| Crystal | System | Method | Remark | s-projected atomic spin population (PAW sphere) [electrons] | α minus β p-electron population in the atom's PAW sphere [electrons] | d component of the site-projected spin magnetisation (PAW sphere) [electrons] |
|---|---|---|---|---|---|---|
| low-density non-crystalline InGaZnO<sub>4</sub> (mass density 5.24 g/cm³) | In atom (neighbours O at 2.11, 2.13, 2.14, 2.17, 2.24 and 2.26 Å; nearest metal In at 2.98 Å; 3.39 Å from the defect) at interstitial H (charge 0; as H on metal; nearest metals Zn at 1.7 Å, Zn at 2.3 Å, Zn at 2.9 Å, Ga at 3.1 Å and In at 3.4 Å) | LAK on r2SCAN geometries | a learned potential made the glass; this form is never the stable one in HSE06 | -0.001 | -0.001 | 0.000 |